Computed values

r2SCAN+U run on NiCr2TiO6 [R3] finished: magnetic moment = 0.40 Bohr magnetons per atom
r2SCAN+U+rVV10 run on tetragonal KMnBr2F [P4/mmm] finished: magnetic moment = 0.00 Bohr magnetons per atom
DFT (r2SCAN) run on rhombohedral ordered Ba0.375Ca0.625 [R-3m] finished: magnetic moment = 0.00 Bohr magnetons per atom
r2SCAN+U run on cubic francium sodium molybdenum fluoride Fr2NaMoF6 [Fm-3m] finished: magnetic moment = 0.30 Bohr magnetons per atom
DFT (r2SCAN) run on rhombohedral cesium copper palladium fluoride Cs2Cu3PdF12 [R-3m] finished: magnetic moment = 0.06 Bohr magnetons per atom
r2SCAN+rVV10 run on tetragonal CuMoTeO6 [P-421m] finished: magnetic moment = 0.11 Bohr magnetons per atom
r2SCAN+rVV10 run on orthorhombic La3GeS6 [Cmc21] finished: magnetic moment = 0.00 Bohr magnetons per atom
r2SCAN+U+rVV10 run on Fe3(SO4)4·14H2O [P-1] finished: magnetic moment = 0.22 Bohr magnetons per atom